1. Zr3S3Se2Te (Cm): HSE06+D3 theoretical lowest direct band-gap energy E$_{dir}$ 0.763 eV
2. C8 Si7 Ti1 (P3m1, no. 156): DFT-HSE06 theoretical widest gap in the density of states around E$_F$ 1.506 eV, theoretical E$_{gap}$ (HOMO-LUMO) 1.506 eV
3. O4 Ti1 V1 (I4$_1$md, no. 109), fluorine dopant on an oxygen site ($\mathrm{F_{O}}$) (next to 1 Ti and 2 V), substitution level 1/24: DFT-HSE06 (remark: doubtful: it includes the strain energy of another functional's geometry) energy of substitution -1.9 eV
4. Ni5 Pd2 Pt1 (Pmm2, no. 25): DFT-r2SCAN (remark: doubtful: the cells may be in different spin or electronic states, so their differences needn't come from the stated change) DOS near E$_F$ (about ±0.4 eV) 1.130 states/eV per atom, spin polarization near E$_F$ -72.16 %
5. Nb1 Se4 Te4 W3 (P3m1, no. 156): rVV10 (remark: doubtful) DOS near E$_F$ (about ±0.4 eV) 0.291 states/eV per atom
6. InGa3N2Sb2 (R3m): DFT-r2SCAN DOS near E$_F$ (about ±0.4 eV) 0.174 states/eV per atom
7. cobalt phosphosulphide (CoPS) (Pmn2$_1$, no. 31), (010) facet, d$_{slab}$ = 4.4 Å: DFT-PBEsol surface energy 1.8 J/m2
8. Cd1 K2 O4 Pb1 (P2/m, no. 10): DFT-HSE06 theoretical E$_{gap}$ (HOMO-LUMO) 2.143 eV
9. Hf2 S8 Sn1 Ti1 (P3m1, no. 156), neutral tin-on-sulfur antisite ($\mathrm{Sn_{S}}$) (site 8 of 8), 36-site supercell: r2SCAN+D3(BJ) (remark: doubtful) total magnetization of the cell 0.052 Bohr magnetons, largest atomic spin magnetic moment 0.050 Bohr magnetons
10. PbFCl-type NdSF, (001) facet, d$_{slab}$ = 6.8 Å: DFT-r2SCAN largest atomic spin magnetic moment 2.990 Bohr magnetons
11. Nb5 Pb1 Ta3 (Imm2, no. 44): DFT-HSE06 theoretical VBM–CBM gap 0.0 eV
12. As1 H2 Mn1 O5 (C2/c, no. 15): DFT-PBEsol (remark: not the ground state) largest atomic spin magnetic moment 3.305 Bohr magnetons
13. tetragonal perovskite monostrontium ruthenate (I4/mcm, no. 140): MGGAC DOS near E$_F$ (about ±0.4 eV) 0.268 states/eV per atom, spin polarization near E$_F$ -94.59 %, largest atomic spin magnetic moment 1.433 Bohr magnetons [observed: SrRuO3 (perovskite, Pnma): ordered moment 1.4 μB (for Ru, neutron diffraction)]
14. Ag3CuZn12 (P4/mmm), Cd substituting for Zn (site 2 of 5), 8.33% Cd: DFT (LDA) DOS near E$_F$ (about ±0.4 eV) 0.276 states/eV per atom
15. Bi1 Pd1 Se1 (P2$_1$3, no. 198): DFT (LDA) (remark: doubtful: it includes the strain energy of another functional's geometry) formation enthalpy -0.4 eV atom⁻¹
16. Al1 As2 Zr6 (P-62m, no. 189), (10-10) facet, d$_{slab}$ = 12.7 Å: DFT-HSE06 workfunction 3.3 eV
17. TiAg2Al, (110) film, about 8 Å thick: DFT (LDA) (remark: doubtful) DOS near E$_F$ (about ±0.2 eV) 0.983 states/eV per atom, spin polarization near E$_F$ 3.09 %
18. LaYNi4Sn2 (P-6m2), (11-20) surface, 8.7 Å film: DFT-HSE06 DOS near E$_F$ (about ±0.2 eV) 0.492 states/eV per atom
19. V2WRh (P4/mmm): rVV10 (remark: doubtful) ⟨v$_F$⟩ 2.522 10⁵ m/s
20. YNbIr2Sb2 (Pmn21): DFT (LDA) CBM effective mass 0.70 m₀
21. C2 Hf1 N3 Ti4 (C2/m, no. 12), (001) facet, d$_{slab}$ = 19.3 Å: DFT-r2SCAN mean nearest-neighbour (NN) spacing 2.077 Å, slab thickness between the outermost nuclei 18.56 Å, minimum nearest-neighbour distance 1.881 Å
22. silver indium diselenide (AgInSe$_2$) (R-3m, no. 166): BLYP theoretical E$_{gap}$ (HOMO-LUMO) 0.000 eV
23. S4 Sn1 Te1 (Pmn2$_1$, no. 31), 2D slab, 4-layer: HISS ionisation energy 6.5 eV
24. Al1 Co2 Fe1 (Fm-3m, no. 225), antimony dopant on a cobalt site ($\mathrm{Sb_{Co}}$), substitution level 1/16: DFT-PBEsol length of lattice vector a 5.697 Å, average distance from the dopant site to its 8 nearest neighbors 2.606 Å, relative change in volume per atom 3.805 %
25. Al1 Pt5 (Cmmm, no. 65), gold dopant on a platinum site ($\mathrm{Au_{Pt}}$) (site 1 of 3), substitution level 1/30: rev-vdW-DF2 DOS near E$_F$ (about ±0.4 eV) 0.713 states/eV per atom
26. Br4 F2 Rb2 Ta1 (C2/m, no. 12), (110) facet, d$_{slab}$ = 11.9 Å: DFT-HSE06 theoretical VBM–CBM gap 0.0 eV
27. Ga2AsSb (Pmn21), (100) surface, 10.4 Å film: DFT-HSE06 ionisation energy 5.1 eV
28. triclinic CuWO4 (P-1), Bi substituting for Cu, 1 in 4: DFT-r2SCAN (remark: not the ground state; doubtful: two programs disagree under PBEsol) total magnetization of the cell 2 Bohr magnetons
29. Mg4 Sr1 (I4/m, no. 87): DFT-r2SCAN DOS near E$_F$ (about ±0.2 eV) 0.439 states/eV per atom
30. Al3 Cu7 (C2/m, no. 12): r2SCAN+D4 volume 12 Å³/atom
31. ordered LiBa$_{0.5}$Sr$_{0.5}$Sb (P-3m1, no. 164), neutral strontium-on-lithium antisite ($\mathrm{Sr_{Li}}$), 24-site supercell: DFT-HSE06 theoretical widest gap in the density of states around E$_F$ 1.280 eV, theoretical E$_{gap}$ (HOMO-LUMO) 0.000 eV
32. Cs1 H1 O7 S2 (P-1, no. 2), phosphorus dopant on an oxygen site ($\mathrm{P_{O}}$) (site 7 of 7), substitution level 1/28: DFT-PBEsol energy of substitution 3.7 eV